Simulation summary

Cs2Ba3Bi4 (P2_1/c), (010)-oriented surface
functional: r2SCAN+rVV10
surface energy: 0.45 J/m2

ordered V3In0.5Ga0.5 (P4/mmm), (210)-oriented surface
functional: r²SCAN
remark: may be polar
surface energy: 2.32 J/m2

WFe2 (P6_3/mmc), (11-20)-oriented surface
functional: r²SCAN
surface energy: 2.91 J/m2

TaCuSi (Pnma), (101)-oriented surface
functional: r²SCAN
surface energy: 2.32 J/m2

Mn2TiSi (Fm-3m), (111)-oriented surface
functional: r²SCAN
surface energy: 2.17 J/m2

TiRe (Pm-3m), (100)-oriented surface
functional: r²SCAN
surface energy: 2.97 J/m2

ordered Cd0.5Zn0.5S (Pmc2_1), (010)-oriented surface
functional: r²SCAN
surface energy: 0.46 J/m2

Fe2VGa (Fm-3m), (311)-oriented surface
functional: r²SCAN
surface energy: 2.53 J/m2